DFT results

compound, system, theory, "min. d(B–Ru), adsorbate B to surface Ru [Å]", "min. d(C–Ru), adsorbate C to surface Ru [Å]", "min. d(H–Ru), adsorbate H to surface Ru [Å]", largest change in C–H bond distance upon adsorption [Å], largest change in B–C bond distance upon adsorption [Å]
BMe3 adsorbed on bare Ru(0001), "molecular adsorption, coverage 0.99 nm⁻²", r2SCAN+rVV10, 2.53, 2.38, 1.88, 0.071, 0.050